DFT results

According to r2SCAN, V5GaAl2 in I4/mmm has a permittivity at 633 nm (ε1) of 2.0 and a permittivity at 633 nm (ε2) of 23.
At the r2SCAN+U level, Sr2CoRhO5 in Cmc21 shows an elastic constant (C11) of 252 GPa, an elastic constant (C12) of 54.6 GPa, an elastic constant (C13) of 69.5 GPa, an elastic constant (C22) of 79.3 GPa, an elastic constant (C23) of 61.5 GPa and an elastic constant (C33) of 127 GPa.
At the r2SCAN level, La2Zn5Ge in Cmcm shows a states at the Fermi level per eV per atom of its element (La 5d) of 0.91, a states at the Fermi level per eV per atom of its element (La 4f) of 0.10, a states at the Fermi level per eV per atom of its element (Zn 3d) of 0.009, a states at the Fermi level per eV per atom of its element (Ge 4s) of 0.009 and a states at the Fermi level per eV per atom of its element (Ge 4p) of 0.24.
At the r2SCAN level, ZrIrAl in Amm2 shows a permittivity at 633 nm (ε1) of -1.9 and a permittivity at 633 nm (ε2) of 23.
According to r2SCAN+rVV10, Ba2RhPt in R3m has a width of hyperbolic range of 0.00 eV and a mean interband ε2 from 800 to 2500 nm of 14.
According to r2SCAN, Rb2HfO2(OH)2 in C2/m has a mean electron effective mass of 0.47 m_e.
At the r2SCAN+U+rVV10 level, Cs3VBr6 in R-3c shows a shear modulus of 5.1 GPa, a Young's modulus of 13.4 GPa, a Poisson ratio of 0.30, a density of 3.84 g/cm³, a hydrostatic bulk modulus of 8.9 GPa and a universal anisotropy index of 2.4.
According to r2SCAN+rVV10, C10H8I3InO2 in P-1 has an electrons per atom (filled shells, In 5s) of 1.0, a band centre from the valence band top (filled shells, In 5s) of -5.42 eV, an electrons per atom (filled shells, In 5p) of 1.5, a band centre from the valence band top (filled shells, In 5p) of -3.79 eV, an electrons per atom (filled shells, H 1s) of 0.7 and a band centre from the valence band top (filled shells, H 1s) of -5.90 eV.